Simulation summary

Formula  Symmetry  System  Theory  Remark  Result
a-InGaO (In:Ga = 1:2)  -  Ga atom (bonded to 4 O; 2.76 Å from the defect) at interstitial H (charge -1; as a hydroxyl; nearest metals Ga at 2.4 Å, Ga at 2.5 Å, Ga at 2.8 Å, In at 2.9 Å and In at 3.2 Å)  r2SCAN meta-GGA  not checked against measurements; a learned potential made the glass; metals trap two of the electrons, and in HSE06 such forms are almost never as stable as charge +1; includes a lasting rearrangement of the glass; without the cell's charged background, about 0.2 eV higher per unit of positive charge; with the core hole its sign may differ  initial-state Ga 1s binding-energy shift (relative to its element's mean in the defect-free film) -0.20 eV; initial-state Ga 1s binding-energy shift (relative to the same atom without the defect) -0.01 eV
bare (10$\bar{1}$0) surface of AlN  -  ordered monolayer of the carboxylic acid C3H6O2 (R-COOH → RCOO* + H*, R = ethyl, H* on a surface anion), 3.24 molecules per square nanometre, with 1 in the computational cell  BEEF-vdW on rev-vdW-DF2 geometries  not checked against measurements  reaction energy per molecule (from the uncoated surface and the gas, negative if favourable) -4.43 eV
amorphous InGaZnO$_{4}$ with 6.9 OH/nm²  -  band of the O-H stretch of weakly hydrogen-bonded OH bonded to Ga (one mode per cell) at the reacting site before the step O-H* + O-ZnEt* → (O)2Zn* + C2H6 (earlier: ZnEt2 binds at O-H and loses Et as C2H6), slab model with a cell area of 1.2 nm²  r2SCAN+rVV10  such values missed their lab check in r2SCAN+rVV10; one small patch, and a learned potential made the glass  harmonic wavenumber 3691 cm-1; harmonic wavenumber with D in place of H 2687 cm-1
copper dialuminide  I4/mcm  randomly placed Pt atoms on Cu sites, concentration 36% on the copper sublattice, 11.9 per 100 sites overall, frozen ions, orientationally averaged  PBEsol + Kubo-Greenwood  -  residual resistivity 16.5 μΩ cm; residual resistivity per defect concentration 1.4 μΩ cm per % of sites
tetragonal strontium titanate  I4/mcm  mercury-on-titanium substitution ($\mathrm{Hg_{Ti}}$), charge -2, atom: O with 1 Ti at 1.80 Å, 1 Hg at 2.23 Å and 3 Sr at 2.49 to 2.91 Å, 2.2 Å from the defect  PBEsol ΔSCF on r2SCAN geometries  such values missed their lab check  core-level O 1s binding-energy shift (relative to the same site in the perfect crystal) -0.11 eV; core-level O 1s binding-energy shift (relative to the mean over O's sites in the perfect crystal) -0.10 eV
ruthenium dioxide  P4$_{2}$/mnm  interstitial fluorine ($\mathrm{F_{i}}$) diffusion, in the (001) plane, where transport is slowest  RPBE + harmonic transition-state theory on rescaled r2SCAN geometries and vibrations  not checked against measurements; run without spin, though r2SCAN would give the crystal moments; one saddle of the network is mostly a move of host atoms, with an assumed prefactor; an unconverged hop may be higher; a lower path may have been missed; most of the impurity would be trapped at vacancies, so a measured diffusivity would be lower  log10 of the diffusivity in m²/s (100 °C) -17.7; log10 of the diffusivity in m²/s (400 °C) -13.3; log10 of the diffusivity in m²/s (800 °C) -11.3; activation energy of diffusion (Arrhenius slope at 400 °C) 0.72 eV; log10 of the diffusion prefactor D0 in m²/s (400 °C) -7.8
gallium nitride  -  manganese–vacancy complex ($\mathrm{Mn_{Ga}}$–$\mathrm{Va_{N}}$), charge -1, spin 2, about C1 symmetry, nucleus: N with 4 Ga at 1.92 to 1.96 Å, 3.64 Å from the atom with the most spin  DD-PBE0 on HSE06 geometries  may be spin-contaminated  isotropic ¹⁴N hyperfine coupling a -3.93 MHz; axial ¹⁴N hyperfine coupling b (A∥ = a + 2b) -0.19 MHz; quadrupole coupling eQVzz/h of ¹⁴N -0.21 MHz; net spin on the atom (in its Voronoi cell) -0.023 electrons
YCl3 + (CH3)2NNH2 → Y(CH3N(CH3)NH)Cl2 + HCl (protonolysis, gas phase)  -  -  PBE0-D3(BJ)//ωB97X-D3(BJ)  the same calculation in ωB97M-V missed its lab check on transition metals' reaction enthalpies  reaction enthalpy at 298 K 40.6 kJ/mol
h-BN  P63/mmc  B on N's site next to B on N's site, at the measured lattice, charge 0, atom: B with 4 B at 1.53 to 1.75 Å, part of the defect  PBEsol ΔSCF on r2SCAN geometries  such values missed their lab check, which had only other elements  core-level B 1s binding-energy shift (relative to the perfect crystal) -2.92 eV
β-Si3N4(0001) with 6.0 OH and 6.0 NH per nm²  -  reaction O-H* + WF6 → O-WF5* + HF (first ligand exchange), 1.50 nm² cell  r2SCAN+rVV10  -  length of the new W-O bond in the product 1.84 Å
4H-silicon carbide  -  vacancy–fluorine complex ($\mathrm{Va_{Si}}$–$\mathrm{F_{i}}$), at the k site of Si, total magnetic moment 1 μ_B for q = -2 and 0 μ_B for q = -3  HSE06 hybrid DFT  -  mass-weighted displacement ΔQ between the charge states (-2/-3) 1.17 amu^½ Å; largest displacement of an atom between the charge states (-2/-3) 0.20 Å
HZO  Pc  vacant hafnium site ($\mathrm{Va_{Hf}}$), spin magnetic moments of 0 and 1 μB in charge states -2 and -3, respectively, metastable in charge state -3  HISS  a lower electronic state was found; one charge is never the lowest (negative U); such values missed their lab check  relaxation energy (charge -2, from the geometry of charge -3) 3.64 eV
solid MgF$_{2}$  P42/mnm  etch reaction MgF2(s) + 2 N2H4(g) → MgF2(N2H4)2(g)  rev-vdW-DF2//r2SCAN+rVV10  only r2SCAN+rVV10 has a lab check's verdict  overall reaction energy per atom removed 1.37 eV
w-GaN(0001) capacitor with VO$_{2}$-terminated SrVO$_{3}$(001) electrodes under short-circuit boundary conditions  -  8 cation planes thick, cubic perovskite SrVO3 strained to fit the film, abrupt single-domain model, planes counted from the interface that the polarization points away from  r2SCAN+rVV10  not checked against measurements; an electrode reconstructed  out-of-plane polar cation-anion offset in cation plane 1 0.61 Å; out-of-plane polar cation-anion offset in cation plane 2 0.61 Å; out-of-plane polar cation-anion offset in cation plane 3 0.61 Å; out-of-plane polar cation-anion offset in cation plane 4 0.61 Å; out-of-plane polar cation-anion offset in cation plane 5 0.61 Å; out-of-plane polar cation-anion offset in cation plane 6 0.61 Å
a-InGaO (In:Ga = 1:5)  -  O atom (bonded to 1 In and 2 Ga; 2.82 Å from the defect) at an O vacancy with one H 4.1 Å away (charge +1; as H on metal; the missing O was bonded to 3 Ga; the metals nearest to the vacant site are Ga at 2.2 Å, Ga at 2.6 Å, Ga at 2.9 Å, Ga at 3.1 Å and Ga at 3.1 Å)  LAK on r2SCAN geometries  such values missed their lab check; a learned potential made the glass  quadrupole coupling C_Q of ¹⁷O 4.89 MHz
a-InZnO (In:Zn = 1:3)  -  O atom (bonded to 4 Zn at 1.95 to 2.09 Å), pristine structure from quench run 7  r2SCAN meta-GGA  such values missed their lab check; a learned potential made the glass  quadrupole coupling C_Q of ¹⁷O 1.91 MHz; field-gradient asymmetry η 0.62
(101)-oriented alpha-cristobalite SiO$_{2}$ with a silanol number of 4.9 OH/nm2 (all single silanols)  -  reaction O-AlEt2* + N2H4 → O-AlEt(NHNH2)* + C2H6 (co-reactant's ligand exchange; following O-H* + AlEt3 → O-AlEt2* + C2H6; the grafted Al is bonded to one O and one OH of the surface), computational cell spanning 1.63 nm^2  r2SCAN+rVV10  -  highest occupied level of the slab (before the step, relative to vacuum) -5.91 eV; lowest unoccupied level of the slab (before the step, relative to vacuum) -1.64 eV; change in the cell's outward dipole (at the transition state, from the surface before the step) 0.86 e Å
antipolar o-HfO$_{2}$ (Pbca) with 6.25% Y cation substitution compensated by 1.56% vacancies on the O sublattice  -  0% biaxial strain relative to the polar phase's (001) plane, lowest-energy orientation for this phase, one Hf$_{30}$Y$_{2}$O$_{63}$ SQS cell  HSE06 on r2SCAN+rVV10 geometries  not checked against measurements  energy relative to the polar Pca21 film -10.2 meV per formula unit
gas-phase dissociative electron attachment e⁻ + W(O)Et4 → WEt4⁻ (rearranged) + O  -  -  r2SCAN-D4//ωB97X-D3(BJ)  not checked against measurements  thermochemical threshold energy at 0 K 6.71 eV
a-InGaO (In:Ga = 2:1)  -  O atom (bonded to 3 In and 1 Ga; 3.84 Å from the defect) at an O vacancy holding two H (charge +2; as one H on metal and a hydroxyl; the missing O was bonded to 4 In; nearest metals In at 2.1 Å, In at 2.2 Å, In at 2.5 Å, In at 2.6 Å and Ga at 3.6 Å)  LAK on r2SCAN geometries  such values missed their lab check; a learned potential made the glass  quadrupole coupling C_Q of ¹⁷O 2.27 MHz
HfO$_{2}$($\bar{1}$11) (monoclinic, hydroxylated, 2.3 terminal OH nm⁻² + 2.3 bridging OH nm⁻²)  -  O atom (in MoO2; bonded to Mo) of the adsorbed product of the step O-H* + O-MoO2Cl* → (O)2MoO2* + HCl (earlier: MoO2Cl2 binds at O-H and loses Cl as HCl), adsorption density 0.76 nm⁻²  r2SCAN+rVV10  the product may have lower forms  bond length O-Mo 1.68 Å; height above the adsorbate-free surface's top heavy atom 2.4 Å
initially bare Cu(111), then modified (added F: 4.6 per nm²)  -  recoil ejection of Cu from the surface, kick along the outward normal to the Cu atom, which has 9 Cu-Cu and 1 Cu-F bonds to the surface and lies 1.45 Å below the highest atom, 0.66 nm² cell at 0 K, one trajectory after a recoil of 5.57 eV  r2SCAN molecular dynamics  may be off, as the trajectory didn't conserve energy well  gain in potential energy (at 126.94 fs) 4.43 eV; gain in potential energy (at 162.9 fs) 4.71 eV
the aqueous cleavage of the Y-O bond of Y(OH)2(H2O)-OY(OH)2(H2O) (a cluster model of Y2O3) by H3PO4  -  3 further explicit waters, etchant at 1 mol/L, a path on which the metal first binds the new group  B3LYP-D4/C-PCM  this method missed its lab check; the metal has fewer neighbors than in many solids, so may react far more easily than its film; the metal may hold too few waters; ωB97M-V's barriers on metals are below measured ones; forms with a further bridge, which can be much lower, were left out  Gibbs energy rise at 25 °C (between the two points that set ωB97M-V's barrier) 54.1 kJ/mol
a-GaZnO (Ga:Zn = 2:1)  -  Zn atom (with a share of the trapped electrons; neighbours O at 1.95, 1.98 and 2.06 Å; nearest metal Ga at 2.31 Å; 2.45 Å from the defect) at interstitial H (charge -1; as a hydroxyl; nearest metals Zn at 2.2 Å, Zn at 2.5 Å, Ga at 2.5 Å, Ga at 2.7 Å and Ga at 2.7 Å)  r2SCAN meta-GGA  a learned potential made the glass; the structure isn't a minimum in HSE06; metals trap two of the electrons; includes a lasting rearrangement of the glass  gain of s electrons in the atom's sphere (relative to the same atom without the defect) 0.11
am-Ga$_{2}$O$_{3}$  -  Ga atom (bonded to 5 O; 3.69 Å from the defect) at an O vacancy holding one H (charge -1; as H on metal; the missing O was bonded to 3 Ga; nearest metals Ga at 1.4 Å, Ga at 1.7 Å, Ga at 2.1 Å, Ga at 3.1 Å and Ga at 3.5 Å)  r2SCAN meta-GGA  not checked against measurements; a learned potential made the glass; metals trap two of the electrons; without the cell's charged background, about 0.2 eV higher per unit of positive charge; with the core hole its sign may differ  initial-state Ga 1s binding-energy shift (relative to its element's mean in the defect-free film) -0.16 eV; initial-state Ga 1s binding-energy shift (relative to the same atom without the defect) -0.06 eV
Ga dangling bond (backed by three N) with Zn in place of the Ga near the interface of Al2O3 on Al0.25Ga0.75N(0001)  -  0.8 Å from the Al$_{2}$O$_{3}$/Ga-face Al$_{0.25}$Ga$_{0.75}$N(0001) interface (interface 1), on the Al$_{0.25}$Ga$_{0.75}$N side  HSE06 hybrid DFT  one site in one model; a hybrid's energy for a metal is a doubtful reference; not checked against measurements  passivation reaction energy (negative if exothermic) exchanging atoms with hcp Zn and α-Ga (Fermi level at mid-gap of Al0.25Ga0.75N) 0.43 eV
HfS2 (P-3m1) with Nb on 2.08% of the Hf sites (3.1×10²⁰ cm⁻³)  -  bulk layered crystal, periodic array of neutral dopants, at the undoped r2SCAN+rVV10 lattice, site symmetry 2/m, no spin-orbit coupling  r2SCAN on r2SCAN+rVV10 geometries  not checked against measurements; another form is close in energy, and other methods may prefer it  magnetic moment per dopant 1 μB; magnetic moment on Nb 0.61 μB; magnetic moment on Nb's neighbors 0.03 μB
HF attack on a Si(OH)$_{3}$-OSi(OH)$_{3}$ cluster representing SiO$_{2}$ with Si–O bond rupture in aqueous medium  -  2 extra explicit H2O, [etchant] = 1 M, associative pathway  r2SCAN-D4/SMD//B3LYP-D4  this method missed its lab check  Gibbs energy barrier at 25 °C (largest rise from the reactants or any minimum reached first) 48.1 kJ/mol; log10 of the Eyring rate per bond in s⁻¹ (25 °C, 1 mol/L of etchant) 4.4
Rh$_{2}$Si  Pnma  nitrogen interstitial ($\mathrm{N_{i}}$)  RPBE  not checked against measurements  formation energy relative to that of N's most stable site (extreme Si-rich limit, where a native defect costs no energy) 0.70 eV; formation energy relative to that of N's most stable site (chemical potentials midway between their two extremes) 0.05 eV
sinoite (disilicon dinitride oxide)  -  vacant silicon site ($\mathrm{Va_{Si}}$), ground-state configuration in each charge state  HSE06 hybrid DFT  a doubtful state; not checked against measurements  relaxation volume (charge +1, Fermi level at the valence band top) -10.7 Å³; relaxation volume (charge +1, Fermi level at the conduction band bottom) -1.5 Å³
Mg_3/(2×1)-O/Mo(110) (θ_O = 0.5 ML, O at 3-fold hollow sites)  -  most stable structure found, including reactions with the surface  RPBE  the same calculation in r2SCAN+rVV10 missed its lab check; it reacts with the surface, and a lower structure may well be missing  binding energy per atom against isolated adatoms (positive if bound) 0.29 eV; energy per atom relative to the bulk metal -0.36 eV; binding energy per atom against free atoms (positive if bound) 1.69 eV
zirconium silicate  I4$_{1}$/amd  lanthanum-on-zirconium substitution ($\mathrm{La_{Zr}}$), charge 0, spin 1/2, about C1 symmetry, nucleus: O with 1 Si at 1.59 Å, 1 Zr at 2.13 Å and 1 La at 2.46 Å, 2.43 Å from the atom with the most spin  PBEsol on HSE06 geometries  the defect's images may have set the spin's place  isotropic ¹⁷O hyperfine coupling a -2.75 MHz; axial ¹⁷O hyperfine coupling b (A∥ = a + 2b) -17.4 MHz; quadrupole coupling eQVzz/h of ¹⁷O 3.39 MHz; net spin on the atom (in its Voronoi cell) 0.105 electrons